- AgLaMgSi2 (I-4m2, tetragonal): TPSS volume per atom 20.3 Å³ per atom
- SrCu2Se2 (P-3m1, trigonal): DFT (PBEsol) electron effective mass m* 0.08 m_0
- ScLaZn6 (P4/mmm, tetragonal): PET-OMAD-S (machine-learned potential) C44 17.95 GPa, polycrystalline Poisson's ratio ν (Hill average) 0.380, polycrystalline longitudinal sound velocity 3.754 km s⁻¹, transverse elastic wave velocity in the polycrystal 1.651 km s⁻¹, θD from elastic constants 213.5 K
- ZnAu3Sc4 (P4/mmm, tetragonal): HSE06 hybrid DFT DOS within ~0.2 eV of EF 0.425 states/eV per atom
- V3Ta5N6 (C2/m, monoclinic): r²SCAN+SOC DOS within ~0.4 eV of EF 0.415 states/eV per atom
- In4B2As5Sb (P3m1, trigonal): SevenNet-0 (machine-learned potential) volume per atom 24.6 Å³ per atom
- BiSb2Te4 (R-3m, rhombohedral): rVV10 unit cell dimension a 4.582 Å, lattice constant c 39.93 Å, ρ 6.607 g/cc, mean NN distance 3.136 Å
- La2NiCd4Ge2 (I4/mmm), on the lattice of La2NiAl4Ge2: r2SCAN meta-GGA mean NN distance 2.693 Å, average of the 11 shortest interatomic distances from the Cd site 2.908 Å
- La2TaPt4Si3 (P-4m2), on the lattice of Ca2TaPt4Si3: PET-OMat-S (machine-learned potential) Hill shear modulus 52.44 GPa, Young's modulus E in the Hill approximation 142.8 GPa, C11 233.2 GPa, C12 116.1 GPa, C13 157.9 GPa, C33 229.7 GPa
- In2Al6As6BiSb (Cm, monoclinic), applied [100]–[010] shear of +3%: DFT (PBEsol) E_strain 1.776 meV atom⁻¹, shearing stress 0.736 GPa
- Ti2Co3Ir (R-3m), +3.38% shear strain between [11-20] and [0001]: DFT (PBEsol) DOS within ~0.2 eV of EF 1.379 states/eV per atom, E_strain 5.346 meV atom⁻¹, shearing stress 3.987 GPa
- ScTa2Ga4 (I4/mmm): MACE-MPA-0 (machine-learned potential) C44 49.31 GPa, polycrystalline Poisson's ratio ν (Hill average) 0.290, polycrystalline longitudinal sound velocity 4.638 km s⁻¹, transverse elastic wave velocity in the polycrystal 2.521 km s⁻¹, θD from elastic constants 324.4 K